When I4/mmm Ba2PbO4(001) on Pm-3m SrTiO3(100) is calculated with r²SCAN+rVV10, the work of separation (WoS) is 1.25 J/m^2, the shortest interatomic distance across the interface is 1.81 Å and the dipole-induced potential shift at the interface is -2.80 eV.
We ran r²SCAN+rVV10 on Cu2HgSiTe4(110) with a Si2CN4(100) overlayer and found that its work of separation (WoS) is 0.443 J/m^2, its shortest interatomic distance across the interface is 1.91 Å and its dipole-induced potential shift at the interface is 0.189 eV.
When P6/mmm YB2(11-20) on I-42d ZnSnP2(110) is calculated with r²SCAN+rVV10 with HSE06 band edges (remark: this method failed a lab check: a barrier's change between two metals on one substrate), the φ_Bn is 0.728 eV and the φ_Bp is 0.989 eV.
When MnO(100) with an Al(100) overlayer is calculated with r²SCAN+rVV10, the shortest interatomic distance across the interface is 1.86 Å and the dipole-induced potential shift at the interface is 1.11 eV.
When CaC2-type barium dioxide is calculated with DFT-r2SCAN, the calculated direct gap E_g^dir is 2.69 eV.
We ran DFT-r2SCAN on an amorphous SiO2–HfO2 dielectric stack incorporating a layer of Ca–Al–O with cation fractions of 75% Ca and 25% Al (remark: a learned potential made the glass) and found that its threshold voltage shift is -0.668 V, its increase in stack thickness is 2.00 Å and its formation energy per cation from the crystalline oxide is -0.529 eV.
When SnO(001) with a MgBr2(0001) overlayer is calculated with r²SCAN+rVV10, the work of separation (WoS) is 0.170 J/m^2, the shortest interatomic distance across the interface is 3.95 Å and the dipole-induced potential shift at the interface is -0.121 eV.
When SnTe(110) covered by KHgF3(110) is calculated with r²SCAN+rVV10 with HSE06 band edges, the band offset VBM(KHgF3) − VBM(SnTe) is -2.29 eV and the band offset CBM(KHgF3) − CBM(SnTe) is -0.373 eV.
We ran r²SCAN+rVV10 with HSE06 band edges on AlAs(100) covered by BaTe3(001) and found that its band offset VBM(BaTe3) − VBM(AlAs) is -0.00365 eV and its band offset CBM(BaTe3) − CBM(AlAs) is -0.601 eV.
We ran r²SCAN+rVV10 with HSE06 band edges on Au(001) on ZrO2(001) (baddeleyite structure) and found that its φ_Bn is 1.71 eV. As measured, Au on ZrO2 has a Schottky barrier for electrons of 3.5 eV (ALD film on (100) Si, internal photoemission).
When HgF2(110) with a ScAs(100) overlayer, fit 2 is calculated with r²SCAN+rVV10 with HSE06 band edges (remark: this method failed a lab check: a barrier's change between two metals on one substrate), the φ_Bn is -0.277 eV and the φ_Bp is 2.76 eV.
We ran r²SCAN+rVV10 on Fm-3m Cs2TeBr6(100) on Pm-3m SrTiO3(100) and found that its work of separation (WoS) is 0.211 J/m^2, its shortest interatomic distance across the interface is 3.27 Å and its dipole-induced potential shift at the interface is 0.464 eV.
We ran r²SCAN+rVV10 on Ge(111) with a Ti2InN(0001) overlayer and found that its shortest interatomic distance across the interface is 2.55 Å and its dipole-induced potential shift at the interface is -0.0588 eV.
When the GaP(110)/Cd interface is calculated with DFT-r2SCAN, the interfacial energy σ is 0.724 J/m^2.
When Cu2O(111) with a RbHoO2(0001) overlayer is calculated with r²SCAN+rVV10, the work of separation (WoS) is 0.376 J/m^2, the shortest interatomic distance across the interface is 3.01 Å and the dipole-induced potential shift at the interface is -2.69 eV.
We ran r²SCAN+rVV10 with HSE06 band edges on P312 SrGeTeO6(11-20) on R-3m LiCoO2(10-14), fit 2 and found that its band offset VBM(SrGeTeO6) − VBM(LiCoO2) is -1.93 eV and its band offset CBM(SrGeTeO6) − CBM(LiCoO2) is -0.935 eV.
When Pd2PrSi2 [I4/mmm] is calculated with DFT-r2SCAN, the atomic volume is 17.9 Å³ per atom.
When I41/amd Mo2N(001) on F-43m TmNiSb(100), fit 3 is calculated with r²SCAN+rVV10 (remark: this method failed a lab check: work of separation), the work of separation (WoS) is 3.09 J/m^2.
We ran r²SCAN+rVV10 with HSE06 band edges on LaInO3(100) with a Pt(100) overlayer (remark: this method failed a lab check: a barrier's change between two metals on one substrate) and found that its φ_Bn is 1.90 eV and its φ_Bp is 2.45 eV.
When Ia-3 Y2O3(110) on P21/m HfS3(001) is calculated with r²SCAN+rVV10, the work of separation (WoS) is 0.494 J/m^2, the shortest interatomic distance across the interface is 2.99 Å and the dipole-induced potential shift at the interface is -0.133 eV.
We ran r²SCAN+rVV10 with HSE06 band edges on CdBr2 on ZrSeS and found that its band offset CBM(CdBr2) − CBM(ZrSeS) is 1.37 eV.
When Dy2O3(110) with a TiSi2(021) (Cmcm) overlayer is calculated with r²SCAN+rVV10, the shortest interatomic distance across the interface is 1.73 Å and the dipole-induced potential shift at the interface is 2.89 eV.
We ran r²SCAN+rVV10 on ZrSiO4(100) with a cubic CdSe(110) overlayer and found that its work of separation (WoS) is 0.760 J/m^2, its shortest interatomic distance across the interface is 2.26 Å and its dipole-induced potential shift at the interface is -0.0670 eV.
When t-ZrO2(101) covered by Cu2ZnSiS4(010) is calculated with r²SCAN+rVV10 with HSE06 band edges, the band offset VBM(Cu2ZnSiS4) − VBM(ZrO2) is 2.78 eV and the band offset CBM(Cu2ZnSiS4) − CBM(ZrO2) is -0.211 eV.